{"compound": "InAl2P2As", "space_group": "I-4m2", "system": "-4.5% biaxial strain parallel to (110)", "method": "MACE-MPA-0 (machine-learned potential)", "volume [Å³/atom]": 22.5}
{"compound": "Cd5Hg3S8", "space_group": "P3m1", "system": "-1% biaxial strain in the (0001) plane", "method": "DFT-r2SCAN", "volume [Å³/atom]": 25.4}